Calculated properties

- Bi2CuO2I3 (P4/nmm, tetragonal), gap: HSE06, wavelength: 589, thickness: 500: r2SCAN+rVV10 with independent particles and HSE06's gap, at long wavelengths n(0) (IPA) 2.55, long-wavelength birefringence in the independent-particle approximation 0.148
- Ba2PdO3 (Immm, orthorhombic): r2SCANh computed E_gap 1.25 eV
- Na3Fe2O5 (P1): r2SCAN+U largest atomic magnetic moment 3.92 μB, spontaneous magnetization 0.43 T, energy by which FM order is favored over the best competing order -25 meV per magnetic atom
- cotunnite-type europous fluoride: r²SCAN (remark: the magnetic order is undecided) magnetic moment 2.33 μB per atom
- Th3Co3Sb4 (I-43d, cubic): PBEsol+DMFT at 600 K with a fixed double counting, paramagnetic computed paramagnetic-phase band gap from dynamical mean-field theory 0.0 eV, ratio of the DMFT effective mass to the band mass 1.4, coefficient of the T-linear electronic heat capacity per formula unit in DMFT 61.3 mJ/(mol K²), largest DMFT instantaneous local moment m_inst along the spin quantisation axis 1.44 μB, largest long-time local moment (z component, paramagnetic DMFT) 0.4 μB
- KMn4AsSe3 (I-4m2, tetragonal): r²SCAN formation energy from the elements -0.90 eV/atom
- NaCo2O4 (P21/m, monoclinic): GGA-PBEsol (remark: the magnetic order is undecided) magnetic moment 0.00 μB per atom
- MnPdBi (F-43m, cubic): r2SCAN+rVV10 volume 21.2 Å3/atom
- Tl3NbSe4 (I-43m, cubic): r²SCAN formation energy from the elements -0.71 eV/atom
- Li3BeBrF4 (R3m, rhombohedral): r²SCAN volume 13.9 Å3/atom
- Ca2Hf5O12 (P-1, triclinic): HSE computed E_gap 6.01 eV
- MnTiO4 (P21/m): r2SCAN+U volume 10.7 Å3/atom